melt-quenched amorphous InGaZnO₄ (quench rate 270 K/ps), O atom (neighbours Ga at 1.92 Å (which has 4 O), In at 2.19 Å (3 O), In at 2.34 Å (5 O), In at 2.40 Å (6 O); 2.75 Å from the defect) at an O vacancy holding one H (charge 0; as H on metal; the missing O was bonded to 2 In and 2 Zn; nearest metals Zn at 1.9 Å, In at 2.0 Å, In at 2.5 Å, Zn at 2.8 Å and In at 3.5 Å) / r2SCAN (remark: a learned potential made the glass; this form is never the stable one in HSE06) / s-orbital spin population in the atom's PAW sphere: 0.003 electrons / n_p↑ − n_p↓ within the atomic PAW sphere: 0.053 electrons
amorphous In-Ga-Zn oxide (In:Ga:Zn = 3:1:1), O atom (neighbours Ga at 1.88 Å (which has 5 O), Zn at 1.98 Å (4 O), In at 2.22 Å (4 O), In at 2.49 Å (6 O); 3.49 Å from the defect) at an O vacancy (charge +1; the missing O was bonded to 4 In; nearest metals In at 2.2 Å, In at 2.2 Å, In at 2.3 Å, In at 2.3 Å and Ga at 3.8 Å) / r2SCAN (remark: a learned potential made the glass; it may ionize in a larger cell; this form is never the stable one in HSE06) / s-orbital spin population in the atom's PAW sphere: 0.004 electrons / n_p↑ − n_p↓ within the atomic PAW sphere: 0.039 electrons
amorphous In-Ga-Zn-O (In:Ga:Zn = 1:3:2), H atom (neighbours Ga at 1.63 Å (which has 3 O), In at 2.25 Å (4 O); nearest O at 2.75 and 2.75 Å) at an O vacancy holding one H (charge 0; as H on metal; the missing O was bonded to 2 In and 1 Ga; nearest metals In at 1.7 Å, In at 2.0 Å, Ga at 2.2 Å, Zn at 3.4 Å and Zn at 3.5 Å) / r2SCAN (remark: a learned potential made the glass; this form is never the stable one in HSE06) / s-orbital spin population in the atom's PAW sphere: 0.038 electrons
amorphous Ga-Zn oxide (Ga:Zn = 1:1), Zn atom (neighbours O at 1.93, 1.98, 1.99, 2.30 and 2.37 Å; H at 1.68 Å; nearest metal Zn at 3.00 Å; 1.68 Å from the defect) at interstitial H (charge 0; as H on metal; nearest metals Zn at 1.7 Å, Zn at 2.4 Å, Ga at 2.6 Å, Zn at 2.9 Å and Ga at 3.0 Å) / HSE06 on r2SCAN geometries (remark: a learned potential made the glass; this form is never the stable one in HSE06) / s-orbital spin population in the atom's PAW sphere: -0.009 electrons / n_p↑ − n_p↓ within the atomic PAW sphere: 0.012 electrons / on-site d spin population (PAW sphere): 0.091 electrons
non-crystalline In-Ga oxide of metal composition In:Ga = 1:2, In atom (neighbours O at 2.14, 2.16, 2.20, 2.35 and 2.54 Å; nearest metal In at 3.05 Å; 2.26 Å from the defect) with the most spin in its sphere at an O vacancy (charge +1; the missing O was bonded to 4 In; nearest metals In at 2.2 Å, In at 2.3 Å, In at 2.3 Å, Ga at 3.3 Å and Ga at 3.6 Å) / HSE06 on r2SCAN geometries (remark: a learned potential made the glass; it may ionize in a larger cell; this form is never the stable one in HSE06) / s-orbital spin population in the atom's PAW sphere: 0.094 electrons / n_p↑ − n_p↓ within the atomic PAW sphere: 0.032 electrons / on-site d spin population (PAW sphere): 0.011 electrons
amorphous In-Ga-Zn-O (In:Ga:Zn = 5:1:6), Zn atom (neighbours O at 1.88, 1.93 and 1.95 Å; nearest metal In at 2.73 Å; 1.98 Å from the defect) at an O vacancy (charge +1; the missing O was bonded to 1 In and 3 Zn; nearest metals In at 1.6 Å, Zn at 2.0 Å, Zn at 2.2 Å, Zn at 2.6 Å and Zn at 3.0 Å) / LAK on r2SCAN geometries (remark: a learned potential made the glass; this form is never the stable one in HSE06) / s-orbital spin population in the atom's PAW sphere: 0.012 electrons / n_p↑ − n_p↓ within the atomic PAW sphere: 0.030 electrons / on-site d spin population (PAW sphere): 0.021 electrons
amorphous In-Ga-Zn-O (In:Ga:Zn = 1:3:6), O atom (neighbours Ga at 1.78 Å (which has 3 O), Ga at 1.79 Å (4 O), Zn at 2.25 Å (5 O); 2.64 Å from the defect) at an O vacancy (charge +1; the missing O was bonded to 1 Ga and 3 Zn; nearest metals Ga at 1.8 Å, Zn at 1.9 Å, Zn at 2.1 Å, Zn at 2.6 Å and Zn at 3.3 Å) / LAK on r2SCAN geometries (remark: a learned potential made the glass; this form is never the stable one in HSE06) / s-orbital spin population in the atom's PAW sphere: 0.006 electrons / n_p↑ − n_p↓ within the atomic PAW sphere: 0.059 electrons
amorphous Ga2O3, Ga atom (neighbours O at 1.84, 1.85, 1.86 and 1.95 Å; nearest metal Ga at 2.94 Å; 2.07 Å from the defect) at an O vacancy (charge +1; the missing O was bonded to 4 Ga; nearest metals Ga at 1.7 Å, Ga at 2.1 Å, Ga at 2.2 Å, Ga at 2.3 Å and Ga at 3.3 Å) / LAK on r2SCAN geometries (remark: a learned potential made the glass; this form is never the stable one in HSE06) / s-orbital spin population in the atom's PAW sphere: 0.005 electrons / n_p↑ − n_p↓ within the atomic PAW sphere: 0.008 electrons / on-site d spin population (PAW sphere): 0.008 electrons
non-crystalline In-Zn oxide of metal composition In:Zn = 2:1, In atom (neighbours O at 2.12, 2.14, 2.15 and 2.23 Å; nearest metal Zn at 3.12 Å; 2.04 Å from the defect) with the most spin in its sphere at an O vacancy (charge +1; the missing O was bonded to 2 In and 1 Zn; nearest metals Zn at 2.0 Å, In at 2.0 Å, In at 2.0 Å, In at 3.6 Å and Zn at 3.6 Å) / HSE06 on r2SCAN geometries (remark: a learned potential made the glass; the structure isn't a minimum in HSE06; it may ionize in a larger cell; this form is never the stable one in HSE06) / s-orbital spin population in the atom's PAW sphere: 0.153 electrons / n_p↑ − n_p↓ within the atomic PAW sphere: 0.088 electrons / on-site d spin population (PAW sphere): 0.003 electrons
non-crystalline Ga-Zn oxide of metal composition Ga:Zn = 5:1, O atom (neighbours Ga at 1.83 Å (which has 4 O), Ga at 1.88 Å (3 O), Zn at 2.09 Å (4 O); 2.89 Å from the defect) at an O vacancy (charge +1; the missing O was bonded to 3 Ga; nearest metals Ga at 1.6 Å, Ga at 2.3 Å, Ga at 2.5 Å, Ga at 2.9 Å and Ga at 3.3 Å) / LAK on r2SCAN geometries (remark: a learned potential made the glass; it may ionize in a larger cell; this form is never the stable one in HSE06) / s-orbital spin population in the atom's PAW sphere: 0.007 electrons / n_p↑ − n_p↓ within the atomic PAW sphere: 0.057 electrons
amorphous In-Ga-Zn oxide (In:Ga:Zn = 2:1:1), O atom (neighbours In at 2.17 Å (which has 5 O), In at 2.22 Å (6 O), In at 2.27 Å (6 O), In at 2.28 Å (6 O); 4.55 Å from the defect) at an O vacancy holding one H (charge 0; as H on metal; the missing O was bonded to 1 In, 1 Ga and 1 Zn; nearest metals Zn at 2.0 Å, Ga at 2.2 Å, In at 2.2 Å, Ga at 3.0 Å and Zn at 3.5 Å) / LAK on r2SCAN geometries (remark: a learned potential made the glass; the structure isn't a minimum in HSE06; it may ionize in a larger cell; this form is never the stable one in HSE06) / s-orbital spin population in the atom's PAW sphere: 0.003 electrons / n_p↑ − n_p↓ within the atomic PAW sphere: 0.033 electrons
amorphous Ga-Zn oxide (Ga:Zn = 1:2), Zn atom (neighbours O at 1.87, 1.91 and 1.92 Å; nearest metal Ga at 2.84 Å; 2.53 Å from the defect) at an O vacancy holding one H (charge 0; as H on metal; the missing O was bonded to 2 Ga and 1 Zn; nearest metals Zn at 1.9 Å, Ga at 2.0 Å, Ga at 2.0 Å, Zn at 2.5 Å and Ga at 3.3 Å) / HSE06 on r2SCAN geometries (remark: a learned potential made the glass; it may ionize in a larger cell; this form is never the stable one in HSE06) / s-orbital spin population in the atom's PAW sphere: 0.013 electrons / n_p↑ − n_p↓ within the atomic PAW sphere: 0.030 electrons / on-site d spin population (PAW sphere): 0.013 electrons
non-crystalline In-Zn oxide of metal composition In:Zn = 1:1, H atom (neighbours Zn at 1.76 Å (which has 4 O), Zn at 1.85 Å (4 O); nearest O at 2.41 and 2.43 Å) with the most spin in its sphere at interstitial H (charge 0; as H on metal; nearest metals Zn at 1.8 Å, Zn at 1.8 Å, In at 3.6 Å, In at 3.6 Å and Zn at 3.6 Å) / LAK on r2SCAN geometries (remark: a learned potential made the glass; this form is never the stable one in HSE06) / s-orbital spin population in the atom's PAW sphere: 0.208 electrons
non-crystalline In-Ga oxide of metal composition In:Ga = 3:1, Ga atom (neighbours O at 1.81, 1.88 and 1.89 Å; nearest metal Ga at 3.29 Å; 1.84 Å from the defect) with the most spin in its sphere at an O vacancy (charge +1; the missing O was bonded to 2 In and 2 Ga; nearest metals Ga at 1.8 Å, Ga at 2.2 Å, In at 2.5 Å, In at 2.6 Å and In at 3.6 Å) / HSE06 on r2SCAN geometries (remark: a learned potential made the glass; it may ionize in a larger cell; this form is never the stable one in HSE06) / s-orbital spin population in the atom's PAW sphere: 0.121 electrons / n_p↑ − n_p↓ within the atomic PAW sphere: 0.111 electrons / on-site d spin population (PAW sphere): 0.007 electrons
amorphous In-Ga-Zn oxide (In:Ga:Zn = 5:1:3), O atom (neighbours Ga at 1.80 Å (which has 4 O), In at 2.16 Å (5 O), In at 2.18 Å (6 O); 3.27 Å from the defect) at an O vacancy (charge +1; the missing O was bonded to 3 In and 1 Zn; nearest metals Zn at 1.9 Å, In at 2.1 Å, In at 2.2 Å, In at 2.8 Å and Zn at 3.0 Å) / LAK on r2SCAN geometries (remark: a learned potential made the glass; it may ionize in a larger cell; this form is never the stable one in HSE06) / s-orbital spin population in the atom's PAW sphere: 0.007 electrons / n_p↑ − n_p↓ within the atomic PAW sphere: 0.038 electrons
non-crystalline Ga-Zn oxide of metal composition Ga:Zn = 1:5, O atom (neighbours Zn at 1.87 Å (which has 4 O), Zn at 1.93 Å (4 O), Zn at 1.97 Å (4 O); 3.6 Å from the defect) at interstitial H (charge 0; as H on metal; nearest metals Zn at 1.7 Å, Zn at 1.7 Å, Ga at 2.9 Å, Zn at 3.0 Å and Zn at 3.1 Å) / HSE06 on r2SCAN geometries (remark: a learned potential made the glass; the structure isn't a minimum in HSE06; this form is never the stable one in HSE06) / s-orbital spin population in the atom's PAW sphere: 0.002 electrons / n_p↑ − n_p↓ within the atomic PAW sphere: 0.070 electrons
amorphous In-Ga-Zn-O (In:Ga:Zn = 3:1:2), In atom (neighbours O at 2.07, 2.10, 2.14 and 2.22 Å; nearest metal Zn at 3.23 Å; 2.11 Å from the defect) at an O vacancy (charge +1; the missing O was bonded to 2 In and 1 Ga; nearest metals Ga at 1.7 Å, In at 2.1 Å, In at 2.4 Å, Ga at 3.4 Å and Zn at 3.5 Å) / LAK on r2SCAN geometries (remark: a learned potential made the glass; this form is never the stable one in HSE06) / s-orbital spin population in the atom's PAW sphere: 0.027 electrons / n_p↑ − n_p↓ within the atomic PAW sphere: 0.020 electrons / on-site d spin population (PAW sphere): 0.005 electrons
non-crystalline In-Zn oxide of metal composition In:Zn = 5:1, O atom (neighbours Zn at 1.90 Å (which has 4 O), Zn at 2.03 Å (4 O), Zn at 2.05 Å (4 O), In at 2.23 Å (6 O); 2.38 Å from the defect) at interstitial H (charge 0; as H on metal; nearest metals Zn at 1.9 Å, Zn at 2.8 Å, Zn at 3.0 Å, In at 3.0 Å and In at 3.1 Å) / HSE06 on r2SCAN geometries (remark: a learned potential made the glass; this form is never the stable one in HSE06) / s-orbital spin population in the atom's PAW sphere: 0.006 electrons / n_p↑ − n_p↓ within the atomic PAW sphere: 0.078 electrons
amorphous In-Ga-Zn-O (In:Ga:Zn = 2:1:2), Zn atom (neighbours O at 1.88, 1.92, 2.02 and 2.08 Å; H at 1.74 Å; nearest metal Zn at 2.71 Å; 1.74 Å from the defect) at interstitial H (charge 0; as H on metal; nearest metals Zn at 1.7 Å, Zn at 2.0 Å, In at 3.1 Å, Ga at 3.1 Å and Zn at 3.3 Å) / LAK on r2SCAN geometries (remark: a learned potential made the glass; the structure isn't a minimum in HSE06; this form is never the stable one in HSE06) / s-orbital spin population in the atom's PAW sphere: -0.013 electrons / n_p↑ − n_p↓ within the atomic PAW sphere: -0.006 electrons / on-site d spin population (PAW sphere): 0.101 electrons
amorphous In-Ga-Zn-O (In:Ga:Zn = 3:2:1), In atom (neighbours O at 2.10, 2.11, 2.12, 2.14 and 2.23 Å; nearest metal Ga at 3.05 Å; 2.47 Å from the defect) at interstitial H (charge 0; as H on metal; nearest metals Ga at 1.9 Å, In at 2.4 Å, In at 2.5 Å, In at 2.6 Å and Ga at 2.9 Å) / r2SCAN (remark: a learned potential made the glass; this form is never the stable one in HSE06) / s-orbital spin population in the atom's PAW sphere: -0.005 electrons / n_p↑ − n_p↓ within the atomic PAW sphere: -0.004 electrons / on-site d spin population (PAW sphere): 0.001 electrons
amorphous In-Zn oxide (In:Zn = 1:5), In atom (neighbours O at 2.13, 2.15, 2.18, 2.18, 2.22 and 2.24 Å; nearest metal Zn at 2.97 Å; 2.58 Å from the defect) at interstitial H (charge 0; as H on metal; nearest metals Zn at 1.7 Å, Zn at 2.2 Å, Zn at 2.6 Å, In at 2.6 Å and Zn at 2.6 Å) / LAK on r2SCAN geometries (remark: a learned potential made the glass; this form is never the stable one in HSE06) / s-orbital spin population in the atom's PAW sphere: -0.002 electrons / n_p↑ − n_p↓ within the atomic PAW sphere: -0.004 electrons / on-site d spin population (PAW sphere): -0.001 electrons
amorphous In-Ga-Zn-O (In:Ga:Zn = 1:4:1), In atom (neighbours O at 2.03, 2.08, 2.11, 2.13 and 2.16 Å; nearest metal Ga at 2.85 Å; 4.74 Å from the defect) at an O vacancy holding one H (charge 0; as H on metal; the missing O was bonded to 1 In, 1 Ga and 1 Zn; nearest metals Ga at 1.7 Å, In at 1.8 Å, Zn at 2.1 Å, Ga at 3.5 Å and Zn at 3.6 Å) / r2SCAN (remark: a learned potential made the glass; it may ionize in a larger cell; this form is never the stable one in HSE06) / s-orbital spin population in the atom's PAW sphere: 0.003 electrons / n_p↑ − n_p↓ within the atomic PAW sphere: 0.002 electrons / on-site d spin population (PAW sphere): 0.001 electrons
amorphous In-Ga oxide (In:Ga = 1:5), In atom (neighbours O at 2.08, 2.08, 2.17, 2.22 and 2.29 Å; H at 2.38 Å; nearest metal Ga at 3.06 Å; 2.38 Å from the defect) at an O vacancy holding two H (charge +1; as H2; the missing O was bonded to 1 In and 2 Ga; nearest metals Ga at 1.9 Å, Ga at 2.2 Å, In at 2.4 Å, Ga at 3.3 Å and Ga at 3.6 Å) / r2SCAN (remark: a learned potential made the glass; this form is never the stable one in HSE06) / s-orbital spin population in the atom's PAW sphere: 0.008 electrons / n_p↑ − n_p↓ within the atomic PAW sphere: 0.009 electrons / on-site d spin population (PAW sphere): 0.005 electrons
non-crystalline Ga-Zn oxide of metal composition Ga:Zn = 2:1, Ga atom (neighbours O at 1.82, 1.84, 1.86 and 1.90 Å; nearest metal Zn at 2.82 Å; 3.23 Å from the defect) at an O vacancy (charge +1; the missing O was bonded to 2 Ga and 1 Zn; nearest metals Zn at 1.6 Å, Ga at 1.7 Å, Ga at 2.7 Å, Ga at 3.2 Å and Ga at 3.5 Å) / r2SCAN (remark: a learned potential made the glass; this form is never the stable one in HSE06) / s-orbital spin population in the atom's PAW sphere: -0.002 electrons / n_p↑ − n_p↓ within the atomic PAW sphere: -0.002 electrons / on-site d spin population (PAW sphere): 0.000 electrons